DFT results

Cd2SePo [I-42d] by r2SCAN meta-GGA → volume 33 Å³/atom
Mg4La3 [I4/mmm] by MACE-MPA-0 (machine-learned potential) → volume 30 Å³/atom
Sr2AgCuAs2 [Amm2] by DFT (PBEsol) → volume 23 Å³/atom
SrYCuS3 [P21/m] by DFT (PBEsol) → volume 22 Å³/atom
YCoSn [Pnma] by r2SCAN meta-GGA → volume 20 Å³/atom
Sc4CSeS2 [I4/mmm] by r2SCAN+rVV10 → volume 17 Å³/atom
NbOBr2 [P-1] by rev-vdW-DF2 → volume 23 Å³/atom
Ti4Pt4AlInSb2 [I-4] by DFT (PBEsol) → volume 19 Å³/atom
BaTeSeS [Pmm2] by DFT (PBEsol) → volume 29 Å³/atom
Co8C3N [C2/m] by DFT (PBEsol) → volume 9 Å³/atom
LiPtSn [F-43m] by HSE12s → volume 19 Å³/atom
Mg2LaPt2 [I4/mmm] by DFT (PBEsol) → volume 21 Å³/atom
AgSn2As3 [Cc] by B3LYP → volume 29 Å³/atom
NiBi [Cmcm] by DFT (PBEsol) → volume 18 Å³/atom
MgZn3Se2TeS [Cm] by DFT (PBEsol) → volume 24 Å³/atom
KBaBi [P63/mmc] by DFT (PBEsol) → volume 39 Å³/atom
Rb3KZn2Pb2 [Pm] by HSE06 hybrid DFT → volume 41 Å³/atom
PdAu2Zn2 [R-3m] by r2SCAN meta-GGA → volume 15 Å³/atom
Pt6PbAl [P4/mmm] by mBEEF → volume 15 Å³/atom
TaIr2 [Cmmm] by DFT (PBEsol) → volume 15 Å³/atom
Hf2C [P-3m1] by vdW-DF2 → volume 17 Å³/atom
Re6Fe6AlGa3 [Fmm2] by r2SCAN meta-GGA → volume 14 Å³/atom
Ag5Sn [Cmmm] by r2SCAN meta-GGA → volume 18 Å³/atom
MoWP2O8F2 [P-1] by DFT (PBEsol) (remark: doubtful: the cells may be in different spin or electronic states, so their differences needn't come from the stated change) → volume 13 Å³/atom
Cd4HgTe2Se3 [Cm] by DFT (PBEsol) → volume 31 Å³/atom
GePtO4 [Cmmm] by DFT (PBEsol) → volume 10 Å³/atom
MgSc3Zn [Cmcm] by PET-OMat-S (machine-learned potential) → volume 22 Å³/atom
Ba2Zr3O8 [C2/m] by HSE06 hybrid DFT → volume 17 Å³/atom
ZnAlAsS [Cm] by DFT (PBEsol) → volume 21 Å³/atom
Ag2CdSiS2Se2 [P1] by r2SCAN meta-GGA → volume 24 Å³/atom
Ta6Mo [R-3] by EAM (force field) → volume 18 Å³/atom
YRu2AsP [Fmm2] by r2SCAN meta-GGA → volume 17 Å³/atom